Computed values

compound	system	theory	remark	transition level above valence band of Si (+2/+1) [eV]
an O vacancy near the interface of Hf0.5Zr0.5O2/SiO2 on Si(001)	0.1 Å into the amorphous SiO2 from interface 2, the first interface of SiO2 with Hf0.5Zr0.5O2, at a site bonded to 1 Hf + 1 Si + 1 Zr	HISS	one site in one model; not converged with the cell's size; the same calculation in HSE06 missed its lab check	1.06